Calculated properties

Calculations on the La-Pd-Zn compound La2Pd5Zn12 [R-3m] with r2SCAN meta-GGA yield a shortest Pd–Zn bond length of 2.56 Å, a dNN(Pd–Pd) of 2.75 Å and a shortest La–Pd bond length of 2.97 Å.
Calculations on the strontium magnesium iridium boride SrMg2Ir2B [P4/mmm] with r2SCAN meta-GGA yield a density of states at the Fermi energy of 0.47 per eV per atom.
With r2SCAN meta-GGA, we obtain for Ta3Al2N [P4132] an unscreened intraband plasma energy of 2.03 eV, a ħω of the lowest plasmon of 20.38 eV, a solar absorptance αs (opaque) of 43 %, a luminous transmittance of a 10 nm thick film of 21 % and a ⟨ε2^inter⟩ (800–2500 nm) of 46.
Calculations on the Mg-Ti-Zn compound MgTiZn2 [Fm-3m] with r2SCAN meta-GGA yield a R(450 nm) of 45 %, a R(550 nm) of 50 %, a R(633 nm) of 49 % and a R(650 nm) of 49 %.
With r2SCAN meta-GGA, we obtain for the La-Rh-Zn compound La3Rh2Zn [P4/mmm] a position of the reflectivity dip of 650 nm and a reflectivity at the dip of 47 %.
With r2SCAN meta-GGA, we obtain for the indium tin sulfide In10SnS14 [Pm] an energy separation ΔE to the next valence band of 0.08 eV.
Calculations on the titanium tin vanadium sulfide TiSn2V2S6 [C2/m] with r2SCAN meta-GGA yield an intraband plasma frequency of 1.60 eV, a root-mean-square Fermi velocity of 2.79 ×10⁵ m/s, an electrical resistivity times electron MFP of 62.7 ×10⁻¹⁶ Ω m², an ωp,min of 0.70 eV, a largest intraband plasma frequency of 2.58 eV and a product of resistivity and electron mean free path along the most favourable axis of 27.1 ×10⁻¹⁶ Ω m².
Calculations on C6H5AgN2O2S [P21/c] with r2SCAN+rVV10 yield an effective hole mass for density of states calculations of 7.6 m_e, an effective density of states at the valence band edge at 300 K of 5.3e+20 cm^-3 and an energy separation ΔE to the next valence band of 0.00 eV.
With r2SCAN meta-GGA, we obtain for the Pd-Pt-Bi compound Pd3Pt2Bi2 [C2/m] an ε1 at 633 nm of -6.4 and an Im(ε) at 633 nm of 22.
With r2SCAN meta-GGA, we obtain for ordered NiIn0.2Al0.8 [P4/mmm] an In-site Vzz of -3.69 ×10²¹ V/m², a ηQ(In) of 0.00, a modulus of the indium nuclear quadrupole coupling e²Qq/h of 68.9 MHz and a highest pure quadrupole resonance frequency of indium of 11.5 MHz.
Calculations on the Pd-Au-Al compound Pd3AuAl4 [R3] with r2SCAN meta-GGA yield a position of the reflectivity dip of 560 nm and a reflectivity at the dip of 46 %.
With r2SCAN+U, we obtain for ilmenite CoTiO3 a DOS effective mass md* of the conduction band of 10 m_e, an effective density of states in the conduction band at 300 K of 8.5e+20 cm^-3, a separation between the lowest conduction band and the next one of the same spin of 0.01 eV, an effective hole mass of 12 m_e, an effective hole mass for density of states calculations of 16 m_e and an effective density of states at the valence band edge at 300 K of 1.7e+21 cm^-3.
With r2SCAN meta-GGA, we obtain for the La-Pd-Al compound LaPd8Al4 [I4/mmm] a number of 5d electrons per lanthanum atom in filled states of 2.1, a centroid of the occupied La 5d PDOS (EF = 0) of -3.11 eV, a number of 4f electrons per lanthanum atom in filled states of 0.2, a centroid of the occupied La 4f PDOS (EF = 0) of -2.40 eV, a number of 4d electrons per palladium atom in filled states of 9.3 and a centroid of the occupied Pd 4d PDOS (EF = 0) of -3.26 eV.
Calculations on CsCuZnS2 [Cmme] with HSE06 hybrid DFT yield a calculated Eg of 3.2 eV.
With r2SCAN meta-GGA, we obtain for La3Mg3Pd2Au [P-62m] a number of 5d electrons per lanthanum atom in filled states of 2.4, a centroid of the occupied La 5d PDOS (EF = 0) of -1.87 eV, a number of 4f electrons per lanthanum atom in filled states of 0.2, a centroid of the occupied La 4f PDOS (EF = 0) of -1.68 eV, a number of 4d electrons per palladium atom in filled states of 9.3 and a centroid of the occupied Pd 4d PDOS (EF = 0) of -3.33 eV.
Calculations on the Y-Cu-Ga compound YCu6Ga6 [Immm] with r2SCAN meta-GGA yield an imaginary part of the interband dielectric function at 3 eV of 17 and an imaginary part of the interband dielectric function at 5 eV of 7.6.
Calculations on CuPd2PtO6 [Cmmm] with r2SCAN meta-GGA yield a shortest Pt–O bond length of 1.94 Å, a shortest Pd–O bond length of 1.99 Å and a shortest Cu–O bond length of 2.10 Å.
Calculations on pyrochlore Tm2Ru2O7 with r2SCAN meta-GGA yield a formation enthalpy of -2.5 eV/atom.
Calculations on Ca2 O4 Si1 [C2/c] with r2SCAN meta-GGA yield an elastic tensor component C44 of 30.5 GPa, an elastic tensor component C55 of 60.8 GPa, an elastic tensor component C66 of 57.9 GPa, an elastic tensor component C15 of 2.7 GPa, an elastic tensor component C25 of 0.6 GPa and an elastic tensor component C35 of -18.4 GPa.
With r2SCAN meta-GGA, we obtain for TiTa3Mn8 [P3m1] a formation enthalpy of -0.1 eV/atom.
Calculations on KNa2VF6 [P21/c] with r2SCAN+U yield a formation energy relative to the convex hull of 44 meV atom⁻¹ and a density of 2.92 g cm⁻³.
Calculations on the lanthanum rhodium gold germanide La3Rh2Au2Ge4 [Immm] with r2SCAN meta-GGA yield an intraband plasma frequency of 3.27 eV, a root-mean-square Fermi velocity of 4.02 ×10⁵ m/s, an electrical resistivity times electron MFP of 19.7 ×10⁻¹⁶ Ω m², an ωp,min of 2.83 eV, a largest intraband plasma frequency of 3.68 eV and a product of resistivity and electron mean free path along the most favourable axis of 18.3 ×10⁻¹⁶ Ω m².
Calculations on the Mg-In-Sn compound Mg3InSn2 [Cmmm] with r2SCAN meta-GGA yield a mean Bader basin volume V_Bader of Mg of 8.0 Å³, a mean Bader basin volume V_Bader of In of 35.8 Å³ and a mean Bader basin volume V_Bader of Sn of 39.7 Å³.
With r2SCAN meta-GGA, we obtain for the strontium magnesium nickel oxide SrMg14NiO16 [P4/mmm] a mean Ni spin moment together with the spin it induces in its surroundings of 1.94 Bohr magnetons.